First-principles data

GAM run on Y3IrO (space group Cmcm), (100) surface, 7.3 Å film finished: DOS within ~0.2 eV of E_F = 0.712 states/eV per atom
DFT-r2SCAN run on GaB4As5 (space group Cm), Zn substituting for Ga, 1 in 5 (remark: doubtful: the moment doesn't fit the electron count, so bands are partly filled on this k-mesh) finished: net spin magnetic moment per cell = 0.667 μ_B, max. atomic spin moment m_s = 0.075 μ_B
MS1 run on ScZr2As (space group Cmcm, #63), Sb_As, 1 out of 6 finished: DOS within ~0.4 eV of E_F = 0.830 states/eV per atom
DFT-r2SCAN run on Bi5S8 (space group F-43m, #216), P_S (3-fold site), 1 out of 16 (remark: doubtful: the cells may differ in a second way, such as a distortion that only some of them made, so their differences needn't come from the stated change) finished: DOS within ~0.4 eV of E_F = 0.292 states/eV per atom
DFT-HSE06 run on RbScTe2 (11-20) (space group P63/mmc, #194), thickness t = 4.3 Å finished: γ_surf = 0.21 J/m^2
MACE-MPA-0 (machine-learned potential) run on Ti3InS6 (space group R-3, #148) finished: wavenumber of the lowest-lying optical phonon at the Brillouin zone centre (negative if imaginary) = 55.92 1/cm
DFT-PBEsol run on CsBrF (space group I4/mmm, #139) finished: cell volume per atom = 29.9 Å^3/atom
DFT-PBEsol run on TiV2Ir (space group Ama2), (110) surface, 7.8 Å film finished: DOS within ~0.2 eV of E_F = 1.331 states/eV per atom
DFT-HSE06 run on TiTaRu6 (space group P4/mmm, #123), Ru_Ta^0, 32-atom host supercell, chemical potentials taken from the elemental phases (remark: doubtful: it includes the strain energy of another functional's geometry) finished: E_f = 1.23 eV
DFT-r2SCAN run on body-centered cubic Ta, Y_Ta, 3.12% Y doping finished: a-axis lattice constant = 3.320 Å, average distance from the impurity site to the 8 nearest atoms = 2.963 Å, relative variation of the volume per atom = 1.169 %
DFT (LDA) run on Si2CSn (100) (space group Fmm2, #42), thickness t = 12.8 Å finished: calculated E_g^dir = 0.791 eV
MACE-MPA-0 (machine-learned potential) run on La5Ta2O12 (space group C2/m, #12) finished: θ_D from the mean sound velocity = 348.1 K
DFT-PBEsol run on Y2ScInN4 (space group Pmm2) finished: electron effective mass m* = 0.25 m0
DFT-HSE06 run on SrHSBr (11-20) (space group P63mc, #186), thickness t = 7.0 Å finished: calculated VBM–CBM gap = 4.26 eV
DFT (LDA) run on VO2 (100) (space group I4/m, #87), thickness t = 15.0 Å finished: work function Φ = 5.82 eV; vs measured: VO2 (P21/c): work function = 4.81 eV
mBEEF run on orthorhombic CaFeO3 (100), thickness t = 10.5 Å finished: work function Φ = 6.01 eV
DFT-PBEsol run on Hg3ZnTe4 (11-20) (space group R3m, #160), thickness t = 11.3 Å finished: ionization potential = 4.92 eV
r2SCAN+D4 run on Ba5Zn6 (space group P-6m2, #187) (remark: doubtful: it includes the strain energy of another functional's geometry) finished: formation energy = -0.15 eV/atom
DFT-PBEsol run on LaPd2Ga2 (space group P4/nmm), (100) surface, 8.8 Å film finished: work function Φ = 3.97 eV
HISS run on HgZnSTe (space group I212121, #24), v_Zn^0, 32-atom supercell finished: calculated largest gap near E_F = 1.747 eV, calculated energy separation between the highest filled and lowest empty states = 1.747 eV
vdW-DF3-opt1 run on MgCd4S2Se3 (space group Cm, #8), v_S^0 (next to 4 Cd), 30-atom host supercell, chemical potentials taken from the elemental phases (remark: doubtful: it includes the strain energy of another functional's geometry) finished: E_f = 3.03 eV
r2SCAN+rVV10 run on V4NiGa (100) (space group Cmmm, #65), thickness t = 9.8 Å finished: calculated VBM–CBM gap = 0.00 eV
vdW-DF3-opt1 run on Ga5AlN4P2 (space group R3, #146), B_Ga (next to 4 N), 1 out of 10 (remark: doubtful: it includes the strain energy of another functional's geometry) finished: substitution energy E_sub = 2.48 eV
DFT-r2SCAN run on Y6CuSe3S2 (space group C2/m, #12) finished: formation energy = -1.87 eV/atom
DFT-PBEsol run on TaW5Mo6 (space group Immm, #71) finished: cell volume per atom = 15.6 Å^3/atom
DFT-PBEsol run on CaY3, (0001) film, ~11 Å slab cut parallel to {0001} of the hexagonal parent structure, with La occupying the outermost Ca sites finished: work function Φ = 3.38 eV
PET-MAD-S 1.6 (machine-learned potential) run on Li4SrBi2 (space group R-3m, #166) finished: Voigt–Reuss–Hill shear modulus = 21.14 GPa, Young's modulus (Voigt–Reuss–Hill average) = 50.51 GPa, elastic stiffness constant C11 = 66.12 GPa, elastic stiffness constant C12 = 10.95 GPa, elastic stiffness constant C13 = 9.65 GPa, elastic stiffness constant C33 = 55.99 GPa
r2SCAN+SOC run on MgWRh2 (110) (space group P4/mmm, #123), thickness t = 8.1 Å finished: γ_surf = 2.14 J/m^2
HISS run on MgZnO2 (100) (space group P-4m2, #115), thickness t = 14.6 Å finished: electron affinity = 2.78 eV
DFT-HSE06 run on Ir3Ga2Al (space group P4/mmm, #123), Sn_Ga, 1 out of 8 finished: substitution energy E_sub = 1.53 eV
SevenNet-l3i5 (machine-learned potential) run on Y8Ni4AlGa3 (space group I4/mmm) finished: formation energy = -0.49 eV/atom
PBEsol+DMFT run on CdSiP2 (space group I-42d, #122), Mo_Cd, 1 out of 10 finished: max. long-lived d moment (PM state) = 0.014 μ_B, instantaneous d-shell moment (maximum over sites) = 1.527 μ_B